Calculated properties

| formula | space group | system | theory | remark | net spin moment of the cell [μB] | largest spin moment on one atom [μB] |
|---|---|---|---|---|---|---|
| monoclinic Al2Cu3GaSe6 | No. 5 | Sn-for-Al substitution (Sn_Al) (site 1 of 3), sublattice concentration 1/8 | GAM | doubtful | 0.334 | 0.057 |
| Ga8TeSe5S2 | P1 | Ge substituting for Ga (site 6 of 8), 1 in 16 | rVV10 | doubtful: the moment doesn't fit the electron count, so bands are partly filled on this k-mesh | 0.555 | 0.079 |